Computed values

Q: What does optPBE-vdW give for Pd7Ge (#225) (-1.2% (001) biaxial strain)?
A: The density of states within about 0.2 eV of the Fermi energy is 1.345 states/eV per atom, the strain energy is 1.586 meV/atom and the average in-plane stress (tensile positive) is -1.440 GPa.